marcasite-type RuAs2 in Pnnm, -2.25% biaxial strain in the (100) plane / PBEsol / longest distance from Ru to its first shell of neighbours: 2.458 Å / strain normal to the (100) plane: 1.618 %